{"formula": "tetragonal ScHf₃Al₁₂", "sg": "P4mm", "case": "neutral scandium-on-hafnium antisite defect (site 2 of 3), 32-atom cell", "xc": "PBE", "mean outward shift of the defect site's first shell of neighbours [Å]": 0.001, "largest shift of a host atom [Å]": 0.045}